Calculated properties

Compound  Symmetry  Case  Theory  Remark  Stored energy of the relaxed damage for a recoil energy of 61.6 eV [eV]
hexagonal aluminum nitride  P6₃mc  recoil event initiated on the aluminum sublattice, wurtzite phase, recoil atom with 4 N bonds, 192-atom simulation cell, 0 K, recoil direction [-0.52 1 -0.48 0.13] at 41° to a bonded neighbour, trajectory missing the Al atom 3.1 Å ahead by 0.4 Å  r2SCAN molecular dynamics  not checked against measurements  11.65